Computed values

r2SCAN on HSE06 geometries gives O on C's site next to a vacancy of C in 4H-SiC in P63mc (4H polytype, charge +1, spin 1/2, on the hexagonal site of C and the quasi-cubic site of C, about Cs symmetry, nucleus: Si with 4 C at 1.88 to 1.90 Å, 3.06 Å from the atom with the most spin, mean of 2 alike) (remark: the isotropic part lacks core polarization) an isotropic hyperfine interaction with the ²⁹Si nucleus of -22.0 MHz and an axial spin-dipolar term b of the ²⁹Si A-tensor (A∥ = a_iso + 2b) of -2.53 MHz.
r2SCAN+rVV10 gives neodymium-doped Hf0.5Zr0.5O2 in the polar Pca2_1 phase, Nd on 18.8% of cation sites with compensating V_O on 4.69% of O sites (stress-free, one quasi-random Hf13Zr13Nd6O61 cell) (remark: not checked against measurements; the polar phase is strongly distorted) a lattice constant a of 5.255 angstrom, a lattice parameter b of 5.150 angstrom and a c-axis lattice constant of 5.176 angstrom.
ωB97X-D3(BJ) predicts that gaseous InMe(SiH3)⁻ (singlet, anion of: methyl(silyl)indium) has a stockholder (Hirshfeld) charge on In of -0.15 e, a Hirshfeld charge of the methyl ligand of -0.39 e and a summed Hirshfeld charge of the atoms in the silyl ligand of -0.46 e.
r2SCAN ΔSCF on r2SCAN+rVV10 geometries predicts that an N atom (bonded to 2 C and Si) of intact adsorbed SiH(NMe2)3 on pristine RuAl(110) (coverage 1.00 per nm²) (remark: its lab check passed, but had no case like this; at best metastable, as a reacted form is lower; the hole is probably overscreened in this small cell; a charge-transfer final state, so the main line may lie higher) has a N 1s core-level binding energy relative to EF (calibrated against one experimental peak) of 399.67 eV.